formula, symmetry, system, method, remark, ¹¹⁵In isotropic hyperfine constant [MHz], b(¹¹⁵In) (A∥ = a + 2b) [MHz]
bixbyite In2O3, Ia-3, "substitutional Mo on the In site (MoIn), charge +1, spin 1, on the In site with 6 O at a mean 2.19 Å, about C2 symmetry, nucleus: In with 6 O at 2.12 to 2.30 Å, 3.39 Å from the atom with the most spin, mean of 2 alike", hybrid DFT (HSE06), the isotropic part lacks core polarization, 75.7, 1.30
InGaZnO4, P2/m, "W on In's site next to a vacancy of In, Ga and Zn ordered in rows, charge -1, spin 1/2, on the In site with 6 O at a mean 2.19 Å and the In site with 6 O at a mean 2.19 Å, about C1 symmetry, nucleus: In with 6 O at 2.15 to 2.25 Å, 3.35 Å from the atom with the most spin", r2SCAN on HSE06 geometries, sensitive to the k-mesh; the isotropic part lacks core polarization, 511, 4.39
ZB InP, -, "substitutional Si on the P site (SiP), charge 0, spin 1/2, about Cs symmetry, nucleus: In with 3 P at 2.54 to 2.56 Å and 1 Si at 2.65 Å, 2.65 Å from the atom with the most spin", DD-PBE0 on HSE06 geometries, "sensitive to the k-mesh; rough, as it's sensitive to the k-mesh; the isotropic part lacks core polarization", -5.87, 45.7